DFT results

r2SCAN ΔSCF on r2SCAN+rVV10 geometries predicts that a surface Cu atom (bonded to 8 Cu, and to C and Mo of the adsorbate; 0.1 Å above the adsorbate-free surface's top heavy atom; one of 4 alike) beside reacted Mo(CO)6 (split into C5MoO5 (on Cu) and CO (on Cu)) on Cu(100) (clean surface) (coverage = 0.99/nm2) (remark: its lab check passed, but had no case like this; other products may be lower) has a core-level Cu 2p3/2 binding energy (from the Fermi level, calibrated to one measured line) of 932.79 eV, a core-level Cu 2p3/2 binding-energy shift (relative to the substrate's own line) of -0.01 eV, an initial-state part of the Cu 2p3/2 shift (relative to the substrate's own line) of -0.12 eV and a final-state (screening) part of the Cu 2p3/2 shift (relative to the substrate's own line) of 0.11 eV.